{"compound": "hydroxylated (0001) slab of hexagonal La2O3 (OH coverage: 10.0 nm⁻²)", "system": "surface O atom (bonded to 2 La, and to Zr of the adsorbate; 0.1 Å below the adsorbate-free surface's top heavy atom; one of 2 alike) beside the adsorbed product of the step O-H* + O-Zr(NMe2)3* → (O)2Zr(NMe2)2* + HNMe2 (earlier: Zr(NMe2)4 binds at O-H and loses NMe2 as HNMe2), θ = 0.83 nm⁻²", "method": "r²SCAN+rVV10", "remark": "one of several forms of this termination; the surface is metastable, as it has a lower form; the product may have lower forms", "shortest O-La bond distance [Å]": 2.44, "maximum O–La bond length [Å]": 2.48, "O–Zr bond length to the adsorbate [Å]": 1.98}